Simulation summary

α-quartz SiO2 in P3221, Mg on Si's site next to P on Si's site, charge -1, C1 symmetry, atom: the defect's P, with 4 O as neighbours by r2SCAN meta-GGA -> Einstein frequency along the stiffest axis (all other atoms fixed) 875 cm^-1, second-highest vibrational wavenumber from the single-atom partial Hessian (all other atoms frozen) 707 cm^-1, ν̃_E (softest axis, all other atoms fixed) 700 cm^-1
clean m-HfO2(001), B atom (in BCl2; bonded to 2 Cl, and to 2 O of the surface) of reacted BCl3 (split into BCl2 (on Hf and O) and Cl (on Hf)), coverage 0.95 per nm² by r²SCAN ΔSCF on r²SCAN+rVV10 geometries (remark: not checked against measurements; the surface is metastable, as it has a lower form; other products may be lower) -> ΔEB(B 1s) relative to B bound to 3 Cl in BCl3(g) -1.57 eV, B 1s initial-state shift vs. B bound to 3 Cl in BCl3(g) -0.37 eV, B 1s core-level shift minus its initial-state part, relative to B bonded to 3 Cl in gas-phase BCl3 -1.20 eV